Simulation summary

wurtzite gallium(III) nitride, Ga-site vacancy adjacent to an interstitial H atom, charge 0, spin 1, about Cs symmetry, nucleus: Ga with 4 N at 1.89 to 1.98 Å, 4.7 Å from the atom with the most spin
functional: PBEsol on HSE06 geometries
⁶⁹Ga quadrupole coupling constant: -17.0 MHz
net unpaired spin inside the atomic Voronoi polyhedron: 0.004 electrons

IGZO (InGaZnO₄) [P2/m], Al replacing Ga adjacent to an interstitial F atom, Ga and Zn ordered in rows, charge +2, spin 3/2, about C1 symmetry, nucleus: Ga with 5 O at 1.89 to 2.10 Å, 4.38 Å from the atom with the most spin
functional: PBEsol on HSE06 geometries
⁶⁹Ga quadrupole coupling constant: 8.52 MHz
net unpaired spin inside the atomic Voronoi polyhedron: -0.006 electrons

β-gallium(III) oxide [C2/m], Co replacing Ga, charge -1, spin 3/2, on the Ga site with 6 O at a mean 2.00 Å, about Cs symmetry, nucleus: Ga with 4 O at 1.81 to 1.87 Å, 3.34 Å from the atom with the most spin, mean of 2 alike
functional: PBEsol on HSE06 geometries
⁶⁹Ga quadrupole coupling constant: 18.9 MHz
net unpaired spin inside the atomic Voronoi polyhedron: 0.004 electrons